r2SCAN+rVV10 gives AuSb₂As₂ (#12) a n(As 4s) per atom summed over filled states of 1.8, a barycentre of the filled part of the As 4s band referenced to the Fermi energy of -10.80 eV, a n(As 4p) per atom summed over filled states of 3.5 and a barycentre of the filled part of the As 4p band referenced to the Fermi energy of -3.37 eV.
r2SCAN+rVV10 gives yttrium rhodium telluride (Y₆RhTe₅) (#12) a shear modulus μ of 33.0 GPa, an elastic modulus of 82.0 GPa, a Poisson's coefficient ν of 0.24, a density ρ of 6.10 g/cm³, a hydrostatic bulk modulus of 53.5 GPa and a universal anisotropy index A^U of 0.49.
r2SCAN predicts that the La-Mg-Zn-Ga compound La₄MgZn₂Ga (#166) has a single-crystal elastic constant C11 of 80.5 GPa, a single-crystal elastic constant C12 of 32.8 GPa, a single-crystal elastic constant C13 of 23.5 GPa, a single-crystal elastic constant C33 of 83.3 GPa, a single-crystal elastic constant C44 of 17.9 GPa and a single-crystal elastic constant C14 of -6.5 GPa.
r2SCAN predicts that Rb2Mg3F8 (C2/m) has an average QTAIM atomic volume of Rb of 26.1 Å^3, an average QTAIM atomic volume of Mg of 4.6 Å^3 and an average QTAIM atomic volume of F of 16.3 Å^3.